When V_Si near the Al2O3/Si(001) interface (3.0 Å into the Si from interface 2, the lower (001) face of Si against Al2O3, at a site bonded to 4 Si, Fermi level at the VBM of Si, against Si) is calculated with r2SCAN (remark: one site in one model; includes a wider rearrangement of the stack; not checked against measurements), the E^f (q = -2) is 5.12 eV.
We ran HSE06 on r2SCAN geometries on an O atom (bonded to 2 In and 2 Zn; to 2 In and 1 Zn without the defect; 3.79 Å from the defect) at an O vacancy with one H 4.0 Å away (charge -1; as H on metal; the missing O was bonded to 4 Zn; the metals nearest to the vacant site are In at 1.9 Å, Zn at 2.0 Å, Zn at 2.0 Å, Zn at 2.0 Å and In at 3.2 Å) in amorphous In-Zn oxide (In:Zn = 1:5) (remark: such values missed their lab check; a learned potential made the glass; it may ionize in a larger cell; metals trap two of the electrons, and in HSE06 such forms are almost never as stable as charge +1; the sign means little, as η is near 1) and found that its ¹⁷O quadrupole coupling C_Q (eQV_zz/h) is 2.76 MHz.